{"formula": "RuO2", "sg": "Pa-3", "xc": "LAK", "local spin moment on Ru [Bohr magnetons]": 0.96}